Computed values

When Fe3Pd3Mn2 in Pmmm is calculated with PBEsol+DMFT (remark: not the ground state), the maximum long-time d-shell magnetic moment in the paramagnetic phase is 3.689 μB and the highest instantaneous on-site magnetic moment of the d electrons is 3.821 μB.
When MnP-type vanadium monosulfide (-0.8% uniaxial strain along [100]) is calculated with PBEsol+DMFT, the maximum long-time d-shell magnetic moment in the paramagnetic phase is 0.443 μB, the highest instantaneous on-site magnetic moment of the d electrons is 1.906 μB and the ratio of the quasiparticle effective mass to the band mass is 1.543.
When NbCo2 in P6_3/mmc (-0.5% uniaxial strain along [0001]) is calculated with PBEsol+DMFT, the maximum long-time d-shell magnetic moment in the paramagnetic phase is 0.325 μB, the highest instantaneous on-site magnetic moment of the d electrons is 1.753 μB and the ratio of the quasiparticle effective mass to the band mass is 1.420.
We ran PBEsol+DMFT on TiPtGe in P2_1/m and found that its maximum long-time d-shell magnetic moment in the paramagnetic phase is 0.272 μB, its highest instantaneous on-site magnetic moment of the d electrons is 1.646 μB and its ratio of the quasiparticle effective mass to the band mass is 1.232.
We ran PBEsol+DMFT on MnPtCu2 in P4/mmm (at 2.5 GPa) and found that its maximum long-time d-shell magnetic moment in the paramagnetic phase is 3.805 μB and its highest instantaneous on-site magnetic moment of the d electrons is 3.909 μB.
We ran PBEsol+DMFT on D022 niobium trialuminide and found that its maximum long-time d-shell magnetic moment in the paramagnetic phase is 0.000 μB, its highest instantaneous on-site magnetic moment of the d electrons is 1.700 μB and its ratio of the quasiparticle effective mass to the band mass is 1.085.
When Sb2CuCS2 in P3m1 is calculated with PBEsol+DMFT, the maximum long-time d-shell magnetic moment in the paramagnetic phase is 0.020 μB, the highest instantaneous on-site magnetic moment of the d electrons is 0.456 μB and the ratio of the quasiparticle effective mass to the band mass is 1.009.
We ran PBEsol+DMFT on FeCo3Ni4 in Immm (+0.8% biaxial strain in the (100) plane) and found that its maximum long-time d-shell magnetic moment in the paramagnetic phase is 2.276 μB and its highest instantaneous on-site magnetic moment of the d electrons is 2.619 μB.